Si7CGe6 [P1]
functional: DFT (LDA)
mean density of states in a window of roughly ±0.4 eV centred on E$_F$: 0.077 states/eV per atom

bcc Mo, (001) facet, 9.5 Å thick film
functional: DFT-PBE
mean density of states in a window of roughly ±0.2 eV centred on E$_F$: 0.990 states/eV per atom